Simulation summary

Calculations on orthorhombic Cu₂AuPd₂ (space group Cmcm, #63) with EAM (force field) (remark: doubtful: it relaxed to a cell whose proportions differ from the given one's by over 8%) yield a polycrystalline transverse sound velocity of 1.773 km/s and a Debye temperature (elastic) of 246.4 K.
With MACE-MPA-0 (machine-learned potential), we obtain for orthorhombic CoFeRh₈ (space group Cmmm, #65) a polycrystalline transverse sound velocity of 3.378 km/s and a Debye temperature (elastic) of 467.4 K.
Calculations on Sc3AlSe4Te2 (space group C2) with MACE-MPA-0 (machine-learned potential) yield a polycrystalline transverse sound velocity of 2.335 km/s and a Debye temperature (elastic) of 257.0 K.
With PET-MAD-S 1.6+D3(BJ) (machine-learned potential), we obtain for orthorhombic Pt₂SrBaTe₂ (space group Imm2, #44) a polycrystalline transverse sound velocity of 1.780 km/s and a Debye temperature (elastic) of 196.5 K.
With MACE-MPA-0 (machine-learned potential), we obtain for triclinic GaInAsP (space group P1, #1) a polycrystalline transverse sound velocity of 1.815 km/s and a Debye temperature (elastic) of 204.7 K.
With MACE-MPA-0 (machine-learned potential), we obtain for rhombohedral Cd₆S₅O (space group R3, #146) a polycrystalline transverse sound velocity of 1.783 km/s and a Debye temperature (elastic) of 206.5 K.
With MACE-MPA-0 (machine-learned potential), we obtain for orthorhombic HgZnMg₂Se₂Te₂ (space group Amm2, #38) a polycrystalline transverse sound velocity of 1.771 km/s and a Debye temperature (elastic) of 189.1 K.
Calculations on monoclinic W₂Ta₂ZrHf₃Si₄ (space group Pm, #6) with MACE-MPA-0 (machine-learned potential) yield a polycrystalline transverse sound velocity of 3.004 km/s and a Debye temperature (elastic) of 386.7 K.
Calculations on TlInF3 (space group C2/m) with DFT (PBEsol) yield a polycrystalline transverse sound velocity of 1.149 km/s and a Debye temperature (elastic) of 145.4 K.
With optB88-vdW, we obtain for cubic Sn₄Au₃AgSb₄ (space group P4̄3m, #215) a polycrystalline transverse sound velocity of 0.971 km/s and a Debye temperature (elastic) of 109.2 K.
Calculations on rhombohedral Pt₃NiSc₄Se₁₄ (space group R3̄m, #166) with PET-OMat-S (machine-learned potential) yield a polycrystalline transverse sound velocity of 2.184 km/s and a Debye temperature (elastic) of 259.7 K.
With PET-OMat-S (machine-learned potential), we obtain for orthorhombic Ru₃CoMn₂Ca₃P₆ (space group F222, #22) a polycrystalline transverse sound velocity of 3.562 km/s and a Debye temperature (elastic) of 467.3 K.